Calculations on Sn3Si5 (space group #35) (+2% uniaxial deformation along [100]) with PBEsol yield a maximum distance from Si to its first-shell neighbors of 2.598 Å and a strain averaged over the two transverse directions of -0.466 %.

Calculations on CoNi4Si10 (space group #71) with PBEsol yield a maximum distance from Si to its first-shell neighbors of 2.344 Å.

With r2SCAN, we obtain for CaFeSi2O6 (space group C2/c) (-1.5% uniaxial strain along [001]) a maximum distance from Si to its first-shell neighbors of 1.681 Å and a strain averaged over the two transverse directions of 0.493 %.

Calculations on ZrTiSi2 (space group #11) (+0.8% (001) biaxial strain) with PBE yield a maximum distance from Si to its first-shell neighbors of 2.874 Å and a strain along the (001) plane normal of -0.662 %.

Calculations on ZrTiSi4 (space group #38) (+1.2% (001) biaxial strain) with PBEsol yield a maximum distance from Si to its first-shell neighbors of 3.072 Å and a strain along the (001) plane normal of -0.879 %.

With r2SCAN, we obtain for SnGe2SiO8 (space group #44) (pressure: 12 GPa) a maximum distance from Si to its first-shell neighbors of 1.827 Å and a change in cell volume of -4.285 %.

Calculations on PtNiSi2 (space group #31) (+1.2% uniaxial deformation along [100]) with PBEsol yield a maximum distance from Si to its first-shell neighbors of 2.752 Å and a strain averaged over the two transverse directions of -0.451 %.

With LDA, we obtain for GaGeSiO6 (space group #3) (-1.5% (010) biaxial strain) a maximum distance from Si to its first-shell neighbors of 1.611 Å and a strain along the (010) plane normal of 2.136 %.

Calculations on GeSi2O6 (space group #21) (+2.4% (001) biaxial strain) with PBEsol yield a maximum distance from Si to its first-shell neighbors of 1.625 Å and a strain along the (001) plane normal of -3.081 %.

With PBEsol, we obtain for GeSi3O8 (space group #65) a maximum distance from Si to its first-shell neighbors of 1.847 Å.

With PBEsol, we obtain for Sn2Si3 (space group #44) (+0.5% (100) biaxial strain) a maximum distance from Si to its first-shell neighbors of 2.608 Å and a strain along the (100) plane normal of -0.319 %.

Calculations on K2BaSi4 (space group #46) with PBE yield a maximum distance from Si to its first-shell neighbors of 2.467 Å.

With r2SCAN, we obtain for SiGe (space group #40) a maximum distance from Si to its first-shell neighbors of 2.420 Å.

With PBEsol, we obtain for zirconium disilicide (ZrSi2) (space group #63) (+1% (001) biaxial strain) a maximum distance from Si to its first-shell neighbors of 2.983 Å and a strain along the (001) plane normal of -0.567 %.

With PBEsol, we obtain for Co2Ni2GeSi3 (space group #6) (+2% uniaxial deformation along [001]) a maximum distance from Si to its first-shell neighbors of 2.658 Å and a strain averaged over the two transverse directions of -0.740 %.

Calculations on GeSi7 (space group #38) (pressure: 4.5 GPa) with PBEsol yield a maximum distance from Si to its first-shell neighbors of 2.353 Å and a change in cell volume of -4.397 %.